First-principles data

- AlGeO3 [P-31m, #162]: r²SCAN density 4.20 g/cm³, energy above competing phases 18 meV/atom, cohesive energy 5.64 eV/atom